MACE-MPA-0 (machine-learned potential) gives Cr3Mn3Bi2 (P-6m2) a formation energy of 0.40 eV per atom.
r2SCAN meta-GGA predicts that LiBiTi2O6 (No. 123) has a formation energy of -2.55 eV per atom.
PET-OMAD-S (machine-learned potential) gives AlBN2 (P3m1) (remark: doubtful: it includes the strain energy of another functional's geometry) a formation energy of -0.69 eV per atom.
WC gives NaLiBi2Se4 (P4mm) (remark: doubtful: it includes the strain energy of another functional's geometry) a formation energy of -0.65 eV per atom.